DFT results

Formula, System, Theory, Remark, Harmonic normal-mode frequency [1/cm]
clean Si(111)-2×2 with adatoms, "band of the rock of SiH2 bonded to C and Si (mixed with the motion of the slab's own bonds; one mode per cell) at the reacting site after the step SiH3CH3(g) → SiH2CH3* + H* (at an adatom and the nearest rest atom (bare Si and bare Si)), 1.5 nm² cell", r2SCAN+rVV10, the product may have lower forms, 444
alpha-cristobalite SiO2 (101) surface carrying 4.9 × 10¹⁴ single silanols/cm², "band of the antisymmetric C-H stretch of CH3 bonded to N (the 2nd highest in wavenumber of 3 such; one mode per cell) at the reacting site after the step O-H* + Mo(NtBu)2(NMe2)2 → O-Mo(NtBu)2(NMe2)* + HNMe2, 1.6 nm² surface cell", rev-vdW-DF2, such values missed their lab check in r2SCAN+rVV10; the product may have lower forms, 3001